First-principles data

Crystal	Space group	Method	Largest long-lived d-shell local moment in the paramagnetic state [μ_B]	Maximum equal-time d-shell moment [μ_B]	Quasiparticle mass enhancement factor m*/mb
intermetallic NbW₅Mo₂	I4/mmm, #139	PBEsol+DMFT	0.066	1.719	1.030
intermetallic MgTi₅Al₂	Cmmm, #65	PBEsol+DMFT	0.328	1.705	1.329